{"formula": "2e15 cm-3 doped 3C-GaN of thickness 32 µm", "xc": "VASP (mBJ)", "electron vd at breakdown [10⁷ cm/s]": 1.05, "impact ionization (II) threshold for holes [eV]": 4.04}